crystal  symmetry  method  fraction of the bulk semilocal band gap retained at the surface [%]
PbTi$_{3}$O$_{7}$  #11  derived from a search for surface states (r2SCAN)  100